Computed values

Q: What does HISS give for a Ti dopant on a W site (Ti_{W}) (site 1 of 4) in trigonal Ta₂W₄CN₅ (P3m1, trigonal) (25% Ti doping)?
A: The electronic DOS in a window of about ±0.4 eV centered on the Fermi energy is 0.212 states/eV per atom.

Q: What does vdW-DF2 give for orthorhombic MgLa₂Pd₃As₄ (C222, orthorhombic) (remark: doubtful: it relaxed to a cell whose proportions differ from the given one's by over 8%)?
A: The electronic DOS in a window of about ±0.4 eV centered on the Fermi energy is 0.367 states/eV per atom.